Calculated properties

Task: estimate the DFT (r2SCAN) result for the (10$\bar{1}$1) facet of hexagonal TiCrC$_2$ (space group #194).
Answer: work function 4.59 eV